We ran DFT (r2SCAN) on Rh at the Σ5 (210)[001] symmetric tilt grain boundary in bcc Mo (one solute atom per 0.89 nm²) (remark: only its sign was checked against measurements; the fracture surfaces are metastable) and found that its free-surface minus interface segregation energy per solute atom (Rice-Wang, negative = embrittling), with the most stable site on either fracture surface is -0.40 eV and its areal change in separation energy caused by the solute, for the most favorable site on either fracture surface is -0.07 J m⁻².
When Mg at the Σ5 symmetric tilt grain boundary with [001] tilt axis and (210) GB plane in bcc W (0.90 nm² per solute atom) is calculated with RPBE (remark: only its sign in r2SCAN was checked against measurements), the Δ(2γ_int) per solute atom in the Rice-Wang model, solute in the as-cleaved position (negative = embrittling) is -0.65 eV.